Simulation summary

* Ca3Pt2Ge2 [Pbcm]: r2SCAN bare plasma frequency ω_pl 2.33 eV, root-mean-square Fermi velocity 3.48 ×10⁵ m/s, ρ_0λ product 34.6 ×10⁻¹⁶ Ω m², minimum unscreened plasma frequency 1.20 eV, ħω_p (max) 3.40 eV, product of resistivity and electron mean free path along the most favourable axis 18.8 ×10⁻¹⁶ Ω m²
* CrRh5Pt2 [I4/mmm]: r2SCAN NN Cr–Rh separation 2.65 Å, closest Rh–Rh contact distance 2.65 Å, closest Pt–Pt contact distance 2.70 Å
* TlVF2 [R-3m]: r2SCAN+U+rVV10 F 2p PDOS per atom integrated over occupied states 5.6, band center ε_2p − E_F of occupied F states -8.27 eV
* FeRhAl2 [I4/mmm]: r2SCAN interband imaginary permittivity ε″ at 3 eV 9.9, interband imaginary permittivity ε″ at 5 eV 8.6
* Y4Rh2In5 [P2/m]: r2SCAN spectral extent of optical hyperbolicity 0.00 eV, average imaginary part of the interband relative permittivity (800–2500 nm) 45
* ZnCo4O8 [C2/m]: r2SCAN+U shifted to the HSE06 gap calculated energy difference ΔE (absorption onset minus band gap) 0.09 eV, energy at which direct absorption first reaches 10 per micrometre 2.97 eV, absorption coefficient at 589 nm from direct transitions 0.00 per μm, maximum theoretical PV efficiency for a 0.5-micrometer-thick absorber (direct absorption only) 13.0 %
* RbSbH2Cl8 [P-1]: r2SCAN+rVV10 E_hull 32 meV/atom, cohesion energy 2.65 eV atom⁻¹, density ρ 2.55 g/cm³, formation enthalpy with spin-orbit coupling -1.086 eV atom⁻¹
* Cs2NaAgF6 [Fm-3m]: r2SCAN formation enthalpy -2.37 eV atom⁻¹